Tl4Fe5Mn in P4/mmm, tetragonal by PET-OMat-S (machine-learned potential) (remark: doubtful: it relaxed to a cell whose proportions differ from the given one's by over 8%) -> formation enthalpy 0.58 eV per atom
ordered Na0.5Li0.5Sn2Cl5 in I422, tetragonal by MACE-MPA-0 (machine-learned potential) -> minimum optical phonon frequency ω_min at the Γ point (imaginary modes negative) -160.8 cm^-1
GaCuPd2 in P4/mmm, tetragonal by PET-OMat-S (machine-learned potential) -> formation enthalpy -0.47 eV per atom
Ag5CuAs2S8 in C2, monoclinic, at a pressure of 2 GPa by r2SCANh -> computed band gap 1.47 eV
Sr2CuMn3P4 in P-4m2 by PET-OMat-S (machine-learned potential) -> average volume per atom 17.8 A^3/atom
Ir3CoCe2B4C2 in C222, orthorhombic by SevenNet-l3i5 (machine-learned potential) -> average volume per atom 12.4 A^3/atom
CdCu7 in Fm-3m, cubic by r²SCAN -> average volume per atom 12.5 A^3/atom
V3Ta4 in R-3 by PET-OMAD-S (machine-learned potential) -> average volume per atom 15.7 A^3/atom
HgPdCs2Br6 in I4/mmm, tetragonal, -3% uniaxial deformation along [100], cell otherwise fixed by PBEsol -> computed band gap 0.55 eV
BiPb2I in R-3m, rhombohedral by PBEsol -> average volume per atom 35.8 A^3/atom
Cd2GeSe4 in Ama2 by HSE06 -> computed band gap 0.22 eV
HgAg2GeSSe3 in Cm, monoclinic by r²SCAN -> average volume per atom 25.6 A^3/atom